We ran DFT-r2SCAN on rhombohedral Cr$_2$O$_3$ (No. 167) and found that its spin polarisation of the current along its most favourable direction is 0.0 %, its largest altermagnetic splitting between spin-up and spin-down bands is 0.00 eV, its average AM spin splitting is 0.000 eV and its stabilization energy of the best altermagnetic state over the best non-altermagnetic state is -63.2 meV per magnetic atom. We ran r2SCAN+U+rVV10 on monoclinic VOBr$_2$ (No. 15) and found that its spin polarisation of the current along its most favourable direction is 0.0 %, its largest altermagnetic splitting between spin-up and spin-down bands is 0.00 eV, its average AM spin splitting is 0.000 eV and its stabilization energy of the best altermagnetic state over the best non-altermagnetic state is -75.7 meV per magnetic atom. When monoclinic CuF$_2$ is calculated with DFT-r2SCAN, the spin polarisation of the current along its most favourable direction is 0.0 %, the largest altermagnetic splitting between spin-up and spin-down bands is 0.00 eV, the average AM spin splitting is 0.000 eV and the stabilization energy of the best altermagnetic state over the best non-altermagnetic state is -5.3 meV per magnetic atom. When orthorhombic Co$_4$InAs$_3$ (No. 44) is calculated with DFT-r2SCAN, the spin polarisation of the current along its most favourable direction is 0.0 %, the largest altermagnetic splitting between spin-up and spin-down bands is 0.00 eV, the average AM spin splitting is 0.000 eV and the stabilization energy of the best altermagnetic state over the best non-altermagnetic state is -18.4 meV per magnetic atom.